Simulation summary

Calculations on Ni2Fe2S (I4/m, no. 87) with DFT (r2SCAN) yield a formation energy per atom of -0.10 eV per atom. With DFT (r2SCAN), we obtain for Ba3MgAu5 (P-62m) a magnetic moment of 0.00 Bohr magnetons per atom.